[transition-state theory on rev-vdW-DF2//r²SCAN+rVV10] bare tungsten(110), reaction Hf(NMe2)4 → C8H23HfN4* + H* (by C-H scission; Hf(NMe2)4 = tetrakis(dimethylamido)hafnium) at a full inhibitor layer of butanethiol (bound by BuSH → C4H9S* + ½ H2; 6.1 per nm²), less one molecule per cell,, 1.48 nm² cell, gas at 10 Pa (remark: not checked against measurements; a higher saddle may lie on the way; a product has no bond to the surface, and might desorb; an unconfirmed saddle; the reference layer relaxed to a lower form; with estimated vibrations): log10(k_−1/s⁻¹) for the reverse step at 250 °C = -6.6
[transition-state theory on rev-vdW-DF2//r²SCAN+rVV10] bare amorphous HfO2, reaction Ru(EtCp)2 → Ru(EtCp)* + EtCp* (Ru(EtCp)2 = bis(ethylcyclopentadienyl)ruthenium), 1.19 nm² cell, gas at 10 Pa (remark: this method missed its lab check on sticking probabilities; a lower path may exist; one patch of a glass that a learned potential made): log10(k_−1/s⁻¹) for the reverse step at 250 °C = -2.0
[transition-state theory on rev-vdW-DF2//r²SCAN+rVV10] clean TiN(100), reaction Mo(CO)6 → Mo(CO)5* + CO* at a full inhibitor layer of 1,3-dimethylimidazol-2-ylidene (bound by IMe → C5H7N2* + ½ H2; 3.4 per nm²), 1.78 nm² cell, gas at 10 Pa (remark: not checked against measurements; a product has no bond to the surface, and might desorb; an unconfirmed saddle; its electronic state is in doubt; with estimated vibrations): log10(k_−1/s⁻¹) for the reverse step at 250 °C = 8.8
[transition-state theory on rev-vdW-DF2//r²SCAN+rVV10] bare copper(111), reaction [C5HF6O2]* + HfCl4 → Cl* + [C5HF6O2]HfCl3* at a full inhibitor layer of hexafluoroacetylacetone (enol) (bound by Hhfac → C5HO2F6* + ½ H2; 2.7 per nm²), 1.48 nm² cell, gas at 10 Pa (remark: not checked against measurements; a higher saddle may lie on the way; a product has no bond to the surface, and might desorb; from a constrained structure, not a true saddle; the top may be a constrained point on the way into the layer; with estimated vibrations): log10(k_−1/s⁻¹) for the reverse step at 250 °C = -4.8
[transition-state theory on r²SCAN+rVV10] bare Ru(0001), reaction Mn(EtCp)2 → C14H17Mn* + H* (by C-H scission; Mn(EtCp)2 = bis(ethylcyclopentadienyl)manganese), 1.01 nm² cell, gas at 10 Pa (remark: this method missed its lab check on sticking probabilities; crowded by its periodic images; other bonds change too): log10(k_−1/s⁻¹) for the reverse step at 250 °C = 3.2